Computed values

| Compound | Case | Method | Remark | Result |
|---|---|---|---|---|
| HCOOH/Mo(110) with 1.7 preadsorbed C6H5C2H5 per nm² | 1.75 nm² cell, PhEt: ethylbenzene | rev-vdW-DF2 | this method missed its lab check on clean surfaces; the search may have missed a lower arrangement of the layer | binding energy to the surface (negative if bound) -1.71 eV |
| GaF3(01-12), fivefold site | ligand transfer F* + SiCl2(CH3)2 → Cl* + SiFCl(CH3)2, which hands Cl to a top Ga atom (originally bonded to 5 F), periodic surface cell, 2.01 nm² in area | HSE06-D3(BJ)//r²SCAN+rVV10 | r2SCAN+rVV10 missed its lab check on barriers; the ligand ends on another atom | largest cumulative energy rise from any state to a later one on the reaction and desorption pathway 0.74 eV |
| amorphous HfO2 surface with an OH density of 6.7 nm⁻² | reaction [CH3O3S]* + HfCp(NMe2)3 → NMe2* + [CH3O3S]Hf(C5H5)(NMe2)2* (HfCp(NMe2)3 = (cyclopentadienyl)tris(dimethylamido)hafnium) at a full inhibitor layer of methanesulfonic acid (bound by MeSO3H + OH* → CH3SO3* + H2O; 4.2 per nm²), surface cell area 1.19 nm², p = 10 Pa | transition-state theory on HSE06-D3(BJ)//r²SCAN+rVV10 | not checked against measurements; from a constrained structure, not a true saddle; in the adsorbed product the ligand only bridges to the surface; one patch of a glass that a learned potential made; other bonds change too; the product can fall back, so it assumes a further step that takes 1 s; with estimated vibrations | log10 of the net rate per site in s⁻¹ at 150 °C, for this reaction in the absence of competing ones -21.4; log10 of the net rate per site in s⁻¹ at 250 °C, for this reaction in the absence of competing ones -18.7; log10 of the net rate per site in s⁻¹ at 350 °C, for this reaction in the absence of competing ones -17.5 |
| amorphous form of InGaZnO4 | H atom (of a hydroxyl; nearest O at 0.988 and 1.87 Å; its O has Ga at 1.90 Å (which has 4 O), In at 2.25 Å (6 O)) at interstitial H (charge -1; as a hydroxyl; nearest metals Ga at 2.4 Å, In at 2.6 Å, Ga at 2.7 Å, Zn at 2.8 Å and In at 3.3 Å) | LAK on r²SCAN geometries | such values missed their lab check, which had only other elements; a learned potential made the glass; it may ionize in a larger cell; metals trap two of the electrons, and in HSE06 such forms are almost never as stable as charge +1 | C_Q (e²qQ/h) of ²H 0.229 MHz; EFG tensor asymmetry 0.09 |
| interstitial H in amorphous In-Ga-Zn-O with an In:Ga:Zn atomic ratio of 1:2:1 | S2 (171-atom structural model) | DD-PBE0 | a learned potential made the glass; not checked against measurements | E_c − E(+1/-1) between the ground-state sites of the two charge states (q = -1: hydride only) -0.36 eV; energy of the conduction band minimum relative to the (+1/-1) transition level, between each charge state's most favourable site -0.04 eV |
| 6-atom ruthenium cluster supported on bare β-Si3N4(0001) | lowest-energy isomer identified, without surface reaction | r²SCAN+rVV10 | this method missed its lab check; the surface is metastable, as it has a lower form | average adatom–adatom binding energy per atom of the cluster, isolated-adatom reference (positive = attractive) 0.12 eV; detachment energy of one atom to an isolated adatom 0.18 eV; ΔE per atom relative to bulk metal 1.24 eV; cohesive energy per atom of the adsorbed cluster, including its bonding to the surface, vs. free atoms (positive = bound) 5.43 eV; energy cost of dividing into two surface-bound clusters with 4 and 2 atoms -0.10 eV; energy cost of dividing into two surface-bound clusters with 3 and 3 atoms -1.43 eV |
| reaction Al(acac)(CH3)2* → Al(acac)(CH3)* + CH3* on Co(0001) | acac: acetylacetonate | optB88-vdW//rev-vdW-DF2 | this method puts whole depositions too far uphill | ΔE of reaction with adsorbates at infinite separation -0.49 eV |
| amorphous In-Ga-Zn oxide (In:Ga:Zn = 1:3:2) | O atom (bonded to 2 Ga and 1 Zn; 3.20 Å from the defect) at an O vacancy holding one H (charge -1; as H on metal; the missing O was bonded to 1 In, 1 Ga and 1 Zn; nearest metals Zn at 1.8 Å, In at 2.3 Å, Ga at 2.8 Å, Zn at 3.2 Å and Ga at 3.5 Å) | r²SCAN | such values missed their lab check; a learned potential made the glass; metals trap two of the electrons, and in HSE06 such forms are almost never as stable as charge +1; includes a lasting rearrangement of the glass | oxygen-17 quadrupolar coupling C_Q 5.40 MHz; EFG tensor asymmetry 0.31 |